First-principles data

Within r²SCAN, tetragonal GaPt5Sb in P4/mmm, No. 123 is found to have a calculated band gap with SOC of 0.00 eV.

Within r²SCAN, Sc2MgSi2 in P4/mbm is found to have a PDOS(EF) of scandium 3d orbitals per eV per atom of Sc of 0.52 and a PDOS(EF) of silicon 3p orbitals per eV per atom of Si of 0.16.

Rb3CuCd2Cl9 in C2/m was studied in r2SCAN+U+rVV10, where its average Bader charge of Rb equals 0.88 e, its average Bader charge of Cu equals 1.05 e, its average Bader charge of Cd equals 1.23 e and its average Bader charge of Cl equals -0.68 e.

Within r²SCAN, orthorhombic Ga2NbHf3 in Cmmm, No. 65 is found to have a DOS(EF) of 0.69 per eV per atom.

Within r2SCAN+rVV10, orthorhombic Ce2OSBr2 in Pmc2_1, No. 26 is found to have an energy offset ΔE to the next same-spin valence band of 0.00 eV.

orthorhombic Sn3Ag2Sr2 in Cmcm, No. 63 was studied in r²SCAN, where its ε2 at 3 eV excluding the intraband (Drude) term equals 14 and its ε2 at 5 eV excluding the intraband (Drude) term equals 5.4.

Within r²SCAN, monoclinic WCeO5 in C2/c, No. 15 is found to have an electron m* (∥ c) of 1.2 m₀ and an electron effective mass along b of 1.4 m₀.

Within r2SCAN+U+rVV10, Cs2AgNiCl6 in I4/mmm is found to have a net magnetization of 0.10 μB per atom.

rhombohedral Cu3LaSe3 in R-3, No. 148 was studied in r²SCAN, where its average Bader charge of La equals 1.72 e, its average Bader charge of Cu equals 0.38 e and its average Bader charge of Se equals -0.95 e.

monoclinic PuCu2Ra2Se5 in C2/m, No. 12 was studied in r2SCAN+rVV10, where its ΔEf equals -1.52 eV/atom.

Within r²SCAN, Y3IrPdAgIn3 in P-6 is found to have a ΔEf of -0.76 eV/atom.

orthorhombic Zn3Co2La3 in Cmcm, No. 63 was studied in r²SCAN, where its number of 3d electrons per zinc atom in filled states equals 9.9 and its normalized first moment of the occupied Zn 3d projected density of states about EF equals -7.27 eV.